First-principles data

Formula & Space group & Theory & Mean distance from Zr to its 7 nearest neighbours [Å] \\
\hline
HfZr$_{7}$O$_{16}$ & P1, #1 & DFT-PBEsol & 2.151 \\